Calculated properties

1. 4H-SnS2, uniaxial strain ε = +2% along [11-20]: mTASK absorption edge at α = 10 μm⁻¹ 3.897 eV, R(589 nm) 18.02 %, refractive index at 589 nm 2.475, extinction coefficient k at 589 nm 0.000, refractive index at 193 nm 2.693, extinction coefficient k at 193 nm 0.897; vs lab value: unstrained SnS2 (P-3m1): refractive index 2.85 (in the basal plane)
2. BiF3 (bismuth fluoride) (P63/mmc, no. 194): HSE03 absorption edge at α = 10 μm⁻¹ 6.527 eV, R(589 nm) 9.376 %, refractive index at 589 nm 1.883, extinction coefficient k at 589 nm 0.000, refractive index at 193 nm 2.809, extinction coefficient k at 193 nm 0.026; vs lab value: BiF3 (cubic, Fm-3m): refractive index 1.74 (at 589 nm)
3. C3H3BrO2 (Cmc21, no. 36): r²SCAN+D3(BJ) absorption edge at α = 10 μm⁻¹ 3.175 eV, R(589 nm) 11.33 %, refractive index at 589 nm 2.015, extinction coefficient k at 589 nm 0.000, refractive index at 193 nm 1.627, extinction coefficient k at 193 nm 0.917
4. K2Ag2TiSe4 (potassium silver titanium selenide) (C222, no. 21): PBEsol absorption edge at α = 10 μm⁻¹ 2.075 eV, R(589 nm) 30.89 %, refractive index at 589 nm 3.416, extinction coefficient k at 589 nm 0.519, refractive index at 193 nm 2.097, extinction coefficient k at 193 nm 1.477